DFT results

Formula  Symmetry  Case  Functional  Remark  Result
Ru7Al3  C2/m  -  r²SCAN+SOC  -  calculated band gap 0.0 eV
Ni3Tl2SeS  R3m  lattice parameters set to Pd3Tl2SeS values  MACE-MPA-0 (machine-learned potential)  -  elastic constant C44 13.48 GPa; Poisson's ratio (Hill average) 0.270; longitudinal speed of sound in a polycrystal 1.897 km/s; transverse speed of sound in a polycrystal 1.066 km/s; elastic Debye temperature 126.5 K
BaSrBi4O8  Cm  -  HSE06+D3  doubtful: this method may have relaxed the cell to another structure than the given one  volume 20 Å³/atom
Pt8SeS7  P1  +0.8% uniaxial deformation along [010]  DFT-HSE06  -  calculated band gap 1.2 eV